Computed values

When Ti-site P at the (101) twin boundary in the C54 phase of TiSi2 (solute coverage of one atom per 0.80 nm², a < b < c setting) is calculated with r²SCAN (remark: not checked against measurements), the min E_seg vs. substitutional solute in bulk TiSi2 (E_seg < 0: segregation favored) is -0.56 eV.